Calculated properties

B on Si's site next to Mg on Si's site in 4H-SiC (P63mc) (4H polytype, charge -1, spin 1, on the quasi-cubic site of Si and the quasi-cubic site of Si, about C1 symmetry) was studied in DD-PBE0 on HSE06 geometries (remark: such values missed their lab check; the ground state is unsure; not corrected for spin contamination; D's sign means little), where its ZFS parameter D (spin-spin only) equals -1896 MHz and its magnitude of the spin-spin contribution to the fine-structure parameter E equals 573 MHz. Zn on B's site in BN (F-43m) (charge +1, spin 1, about C3v symmetry) was studied in DD-PBE0 on HSE06 geometries (remark: such values missed their lab check; not corrected for spin contamination), where its ZFS parameter D (spin-spin only) equals 2449 MHz and its magnitude of the spin-spin contribution to the fine-structure parameter E equals 0.00 MHz.